First-principles data

Task: estimate the DD-PBE0 on HSE06 geometries result for C-site F complexed with Si-site vanadium in 4H-SiC [P63mc] (4H polytype, charge -1, spin 3/2, on the hexagonal site of Si and the quasi-cubic site of C, about Cs symmetry, nucleus: F with 1 Si at 1.62 Å and 1 V at 1.97 Å, part of the defect, 1.97 Å from the atom with the most spin).
Answer: ¹⁹F isotropic hyperfine interaction A_iso 10.4 MHz, ¹⁹F axial hyperfine parameter (A∥ − a_iso)/2 21.8 MHz and ∫(ρ↑ − ρ↓) dV over the atom's Voronoi cell 0.073 electrons

Task: estimate the DD-PBE0 on HSE06 geometries result for Cl on O's site next to F on O's site in alpha-Al2O3 [R-3c] (charge +1, spin 1/2, about C1 symmetry, nucleus: F with 2 Al at 1.77 to 1.81 Å, part of the defect, 2.51 Å from the atom with the most spin) (remark: this charge is never the stable one).
Answer: ¹⁹F isotropic hyperfine interaction A_iso 1526 MHz, ¹⁹F axial hyperfine parameter (A∥ − a_iso)/2 112 MHz and ∫(ρ↑ − ρ↓) dV over the atom's Voronoi cell 0.150 electrons